Computed values

[GLLB-SC] orthorhombic InAl2P3 (#44), in the InAl2As3 lattice (remark: doubtful): electron effective mass = 0.16 m_0
[TASK] orthorhombic LiHfNO (#59): electron effective mass = 0.64 m_0
[mBEEF] monoclinic SrGeTa2O8 (#12) (remark: doubtful): electron effective mass = 1.98 m_0
[r²SCAN] tetragonal MgCu2GeTe4 (#121) (remark: doubtful): electron effective mass = 0.29 m_0
[r²SCAN] TlSrBr3 (R3c): electron effective mass = 1.11 m_0
[HISS] cubic Ba2CrNbO6 (#225) (remark: not the ground state): electron effective mass = 0.60 m_0
[PBEsol] monoclinic Mg2Ge2P3Sb (#5): electron effective mass = 0.19 m_0
[LDA] Mg3HfTi2Ir3Al3 (Imm2) (remark: doubtful): electron effective mass = 0.83 m_0
[AK13] trigonal CsLiGeF6 (#149): electron effective mass = 2.04 m_0
[r²SCAN] rhombohedral MgIn2SiO6 (#148): electron effective mass = 0.31 m_0
[r²SCAN] rhombohedral MgCd4S2Te3 (#160): electron effective mass = 0.13 m_0
[PBEsol] Zr2Ta5NbO12 (P1) (remark: doubtful): electron effective mass = 2.14 m_0
[optPBE-vdW] triclinic AuSeCl (#2): electron effective mass = 0.32 m_0
[HSE06] Fr6Se2IBr (P-6m2): electron effective mass = 0.31 m_0
[LDA] Sr2ZrPbO6 (Pm): electron effective mass = 0.61 m_0
[r²SCAN] rhombohedral LiAg2BiCl6 (#146): electron effective mass = 0.90 m_0